First-principles data

We ran r2SCAN+rVV10 shifted to the HSE06 gap on La₃SbSe₆ (Cmc2₁) and found that its refractive index at long wavelengths is 2.89, its electronic permittivity is 8.38, its refractive index at 589 nm is 3.48, its birefringence at long wavelengths is 0.285, its birefringence at 589 nm is 0.901 and its onset of direct absorption at 1 per μm is 1.75 eV.